formula & symmetry & case & theory & remark & result \\
\hline
rutile SnO2 & P42/mnm & In on Sn's site next to In on Sn's site, charge +1, spin 3/2, about C1 symmetry & PBEsol on HSE06 geometries & a lower, rearranged state exists; a state with opposed spins is lower; the ground state is unsure; not a gapped ground state in this method & combined contribution of all indium atoms to the net spin magnetisation -0.02 electrons; combined contribution of all oxygen atoms to the net spin magnetisation 3.08 electrons; combined contribution of all tin atoms to the net spin magnetisation -0.06 electrons \\
β-Si₃N₄(0001) functionalized with 6.0 NH₂ and 6.0 NH per square nanometer & - & reaction N-H* + TiF4 → N-TiF3* + HF (first ligand exchange), lateral cell size 1.50 nm² & rev-vdW-DF2//r2SCAN+rVV10 & r2SCAN+rVV10 missed its lab check on barriers & activation energy Ea measured from the adsorbed state 1.30 eV; transition-state energy relative to the separated reactants 0.28 eV; transition-state energy relative to the adsorbed products 0.01 eV; overall barrier for reaction and desorption, taken as the largest uphill energy difference from any earlier to any later state 1.47 eV \\
c-Si & - & Ni-B pair (Niᵢ–B_Si), charge 0, spin 1/2, about Cs symmetry, nucleus: Ni with 1 B at 2.10 Å and 7 Si at 2.44 to 2.77 Å, part of the defect and with the most spin & r2SCAN on HSE06 geometries & transition-metal guests' couplings missed their lab check; another electronic state than HSE06's; the orbital term is left out, and may be large & dipolar hyperfine parameter T for ⁶¹Ni (A∥ = A_iso + 2T) -13.9 MHz \\
C & Fd-3m & In on C's site next to a vacancy of C, in the lowest form on its migration path & GGA-PBEsol & depends on the cell's size; the same calculation in r2SCAN missed its lab check & lowest eigenvalue of the elastic dipole tensor in charge state -2, with the Fermi level at the VBM (positive for lattice expansion) 5.4 eV; middle of the three eigenvalues of the elastic dipole P, charge state q = -2, Fermi level pinned at the VBM, P > 0 for expansion 42.9 eV; maximum eigenvalue of the elastic dipole tensor Pij for q = -2 and EF = E_VBM (positive = expansive) 42.9 eV \\